Computed values

La8O8Te3Se in P4/mmm by r2SCAN meta-GGA => computed minimum direct band gap 2.44 eV
Al2GeSe3Br2 in No. 164 by r²SCAN+D4 => computed minimum direct band gap 0.12 eV
RbLiO in No. 11 by r²SCAN+rVV10 => computed minimum direct band gap 2.79 eV
Y2O2Se in No. 164 by HSE06 hybrid DFT => computed minimum direct band gap 3.43 eV